{"compound": "chlorinated monoclinic HfO2(-111), with 9.2 Cl per nm²", "system": "reaction Hf* + Cl* + NH3(g) → Hf(NH2)* + HCl(g) at a top Hf atom (originally bonded to 4 O and 3 Cl), 1.31 nm² cell", "method": "r2SCAN+rVV10", "remark": "not checked against measurements; a state may be metastable; includes the strain of a crowded layer; may include a rearrangement of the surface", "ΔE_uptake of the ligand [eV]": 0.09}
{"compound": "Ga3AlP4", "space_group": "P-43m, #215", "system": "iridium substituting for gallium (Ir_Ga), atomically ordered alloy", "method": "r2SCAN with HSE06 band edges", "remark": "spin-orbit coupling matters here, and is left out; less sure for a partly filled d or f shell; a lower state may be missing", "(0/+1) defect level above the top of the valence band [eV]": 0.78, "(0/+1) defect level below the bottom of the conduction band [eV]": 1.51, "(−1/0) defect level above the top of the valence band [eV]": 1.34, "(−1/0) defect level below the bottom of the conduction band [eV]": 0.94}
{"compound": "additional germanium atom in the amorphous Ta2O5 matrix", "system": "charge +1, Fermi level at the gap centre, ⟨lowest-energy site⟩ averaged over the simulation cells", "method": "r2SCAN+rVV10 on r2SCAN geometries", "remark": "not checked against measurements; a learned potential made the glass; charge or spin leaves the guest in some cells", "solution energy with bulk germanium as the reference state [eV]": 0.54, "E_sol (ref. free Ge atom) [eV]": -3.52}
{"compound": "zinc-blende InP", "space_group": "F-43m", "system": "Cu on In's site, net spin 1 μB at charge -1 and 0 μB at charge -2", "method": "r2SCAN + one-dimensional multiphonon theory with HSE06 coupling", "remark": "from an extrapolated curve; other routes probably dominate; such values missed their lab check badly, and real capture can be far faster", "σp(T = 300 K) for direct multiphonon capture of a hole at a defect of charge -2 [cm²]": 2.1e-19}
{"compound": "a-Ga2O3", "system": "O atom (bonded to 3 Ga; 2.66 Å from the defect) at an O vacancy (charge 0; the missing O was bonded to 4 Ga; nearest metals Ga at 1.2 Å, Ga at 1.7 Å, Ga at 2.2 Å, Ga at 2.5 Å and Ga at 3.5 Å)", "method": "HSE06 on r2SCAN geometries", "remark": "such values missed their lab check; a learned potential made the glass", "oxygen-17 quadrupolar coupling C_Q [MHz]": 6.25}
{"compound": "near-interface V_O, SiO2 on the polar faces of GaN", "system": "3.0 Å into the amorphous SiO2 from interface 1, the Ga face, (0001), of GaN against SiO2, total charge 0, reaction: Si-Si + H2O → Si-OH + H-Si", "method": "HISS + transition-state theory with a kT/h prefactor", "remark": "one path at one site in one model; may include a change elsewhere in the stack; not checked against measurements", "log10 kf (kf in s⁻¹, ZPE-corrected) at 125 °C": -0.3, "log10 kf (kf in s⁻¹, ZPE-corrected) at 400 °C": 5.3, "log10 k_−1 (k_−1 in s⁻¹, reverse step, ZPE-corrected) at 125 °C": -9.8, "log10 k_−1 (k_−1 in s⁻¹, reverse step, ZPE-corrected) at 400 °C": -0.3}
{"compound": "InGaZnO4", "space_group": "P2/m, #10", "system": "oxygen self-interstitial complexed with tungsten substituting for indium (O_i–W_In), cation-ordered model, 6-fold O-coordinated In site, mean neighbour distance 2.19 Å, spin moment 0 μB at charge +1 and 1 μB at charge 0, higher-energy local minimum at charge +1", "method": "HISS", "generalised configuration coordinate offset ΔQ between the +1 and 0 charge states [amu^½ Å]": 2.63, "largest shift in atomic position between the relaxed +1 and 0 charge states [Å]": 0.14}
{"compound": "α-cristobalite SiO2(101) at a hydroxyl coverage of 4.9 nm⁻² (one OH per silanol Si)", "system": "reaction O-SiHCl2* + H2 → O-SiH2Cl* + HCl (co-reactant's ligand exchange; following O-H* + SiHCl3 → O-SiHCl2* + HCl; the grafted Si is bonded to one O of the surface), periodic cell with a 1.63 nm² cross section", "method": "rev-vdW-DF2//r2SCAN+rVV10", "remark": "not checked against measurements", "E(pre-reaction complex) − E(surface) − E(gas-phase reactant) [eV]": -0.05, "reaction energy with reactants and products at infinite separation [eV]": 1.02, "reaction energy from separated reactants to separated products at the most favorable site found [eV]": 0.94, "energy of the adsorbed products relative to the separated reactants, prior to desorption [eV]": 0.85, "desorption energy E_des of the gaseous product [eV]": 0.18}